Calculated properties

GaSn3As5 (C222); r2SCAN+rVV10; ρ_calc: 5.59 g cm⁻³; cohesive energy per atom: 3.32 eV atom⁻¹
Mo3As5 (C2/m); r2SCAN+rVV10; ρ_calc: 7.67 g cm⁻³; energy relative to competing phases: 101 meV/atom; cohesive energy per atom: 4.37 eV atom⁻¹; N(EF): 0.19 per eV per atom
Mg2MnRuN4 (Imma); DFT (r2SCAN); net magnetic moment μ: 0.13 μB/atom
LaTh2Mn3C6 (Amm2), u: 5.7, j: 0.67, double counting: fixed, bands: r2scan, kelvin: 600; r2SCAN+DMFT at 600 K with U = 5.7 eV, J = 0.67 eV and a fixed double counting, paramagnetic; band gap of the paramagnetic state from DMFT: 0.0 eV; maximum single-axis long-lived local moment of the paramagnetic phase from DMFT: 0.92 Bohr magnetons; maximum DMFT instantaneous local moment √⟨m_z²⟩: 2.09 Bohr magnetons
TmPtScO5 (Cm); DFT (r2SCAN) (remark: 4f moments left out); net magnetic moment μ: 0.00 μB/atom
CaLa2Te4 (I-42d), (112) surface; DFT (r2SCAN); specific surface energy: 0.45 J m-2
Li2AgF6 (P-1); DFT (r2SCAN); calculated E_gap: 1.49 eV
RuSiO5 (P4/nmm); r2SCAN+rVV10; maximum on-site magnetic moment: 0.75 Bohr magnetons; saturation magnetisation μ_0M_s: 0.00 T; modulus of the electron spin polarization P(EF): 0.00 %; energy gain of the FM state over the most stable alternative spin configuration: -5 meV per magnetic atom
TaNi4CuZn4 (R-3m); DFT (r2SCAN); elastic shear modulus: 35 GPa; elastic modulus (E): 97 GPa
CaI2 (Pbcn); diffusion Monte Carlo on cohesion (with LDA's fixed nodes, against r2SCAN); ΔE_coh (DMC − DFT): 0.04 eV atom⁻¹
Cs3RbAu4 (P63/mmc); hybrid DFT (HSE06); calculated E_gap: 3.06 eV
HfB4C2 (I4/mmm); DFT (r2SCAN); ρ_calc: 7.50 g cm⁻³; energy relative to competing phases: 681 meV/atom; cohesive energy per atom: 6.44 eV atom⁻¹; N(EF): 0.24 per eV per atom
NaGaCr4S8 (F-43m); DFT (r2SCAN); current spin polarization P (maximized over direction): 0.00 %; largest altermagnetic splitting between spin-up and spin-down bands: 0.00 eV; average altermagnetic spin splitting: 0.000 eV; stabilization energy of the best altermagnetic state over the best non-altermagnetic state: -56.0 meV per magnetic atom
Co19NiAl15 (I4); DFT (r2SCAN) (remark: the magnetic order is undecided); maximum on-site magnetic moment: 1.75 Bohr magnetons; saturation magnetisation μ_0M_s: 0.42 T; modulus of the electron spin polarization P(EF): 27 %; energy gain of the FM state over the most stable alternative spin configuration: -1.4 meV per magnetic atom
CoPdGe (Cmcm); DFT (r2SCAN); ρ_calc: 9.60 g cm⁻³; cohesive energy per atom: 4.44 eV atom⁻¹; N(EF): 0.206 per eV per atom
Hf2B (P6_3/mmc); DFT (r2SCAN); calculated E_gap: 0.00 eV
Bi2GaSnTe6 (P21/m); r2SCAN+rVV10; ρ_calc: 6.83 g cm⁻³; energy relative to competing phases: 26 meV/atom; cohesive energy per atom: 2.93 eV atom⁻¹; N(EF): 0.30 per eV per atom
Mg8VO9 (P-3m1); r2SCAN+U; elastic shear modulus: 132 GPa; elastic modulus (E): 314 GPa
Mg3(BO3)2 (R-3c); G0W0 from r2SCAN; smallest direct bandgap in single-shot GW (G₀W₀) with spin–orbit effects: 7.48 eV; calculated difference between the direct and fundamental band gaps (G0W0+SOC): 0.00 eV
Ca3Ni5 (P63/mmc); DFT (r2SCAN); net magnetic moment μ: 0.12 μB/atom
2H-WTe2; HSE06, with r2SCAN's spin-orbit correction; calculated band-gap energy (Eg) in the PV cell: 1.05 eV [expt.: WTe2 (1T', 6-layer polytype): band gap 0.06 eV (quantum spin Hall monolayer on bilayer graphene/6H-SiC, ARPES)]
Mg2MoO4 (P4_122); r2SCAN+U; calculated E_gap: 1.75 eV
FeRhAl2 (P4/mmm), (110) surface; DFT-PBEsol; E_vac − EF: 4.83 eV
Ni4Pd4Te (I4/mmm); DFT (r2SCAN); ρ_calc: 10.44 g cm⁻³; energy relative to competing phases: 154 meV/atom; cohesive energy per atom: 4.12 eV atom⁻¹; N(EF): 0.80 per eV per atom
Co3Ni4Pt(101) surface (P4/mmm); DFT (LDA); specific surface energy: 2.75 J m-2
InSb (Pmma); r2SCAN+rVV10; bulk modulus B0: 39 GPa [expt.: InSb (phase not stated): bulk modulus 46.9 GPa (298 K, cubic, from single-crystal elastic constants)]
chalcopyrite AuInTe2; r2SCAN+rVV10; elastic shear modulus: 15.3 GPa; elastic modulus (E): 41.9 GPa
Mg2TiNbO5N(011) surface (P1); DFT (r2SCAN); specific surface energy: 1.24 J m-2
CuV2Se4 (Fd-3m); DFT (r2SCAN); ρ_calc: 5.69 g cm⁻³; energy relative to competing phases: 52 meV/atom; cohesive energy per atom: 4.11 eV atom⁻¹; N(EF): 0.47 per eV per atom
Sc5Si2Bi2 (Cmce); r2SCAN+rVV10; bulk modulus B0: 76 GPa
L10 MnAl; DFT (r2SCAN); net magnetic moment μ: 0.00 μB/atom
CoPtGa2O6 (Pnnm); r2SCAN+U (remark: the magnetic order is undecided); net magnetic moment μ: 0.00 μB/atom